Calculated properties

Task: estimate the r2SCAN+rVV10 result for the reaction Si-H + H2O → Si-OH + H2 of one molecule with one Si-H bond in a-SiC:H with 42 at.% H (modeled as Si<sub>40</sub>C<sub>44</sub>H<sub>60</sub>) (at one 1.49 Å bond picked for a low transition state, with the attacked Si bonded to H at 1.49, C at 1.86, C at 1.90 and C at 1.92 Å, and the leaving H to 1 Si, before the molecule comes) (remark: the glass is a bond-switching model).
Answer: Bader charge of the attacked Si 2.72 e and Bader charge of the leaving H -0.67 e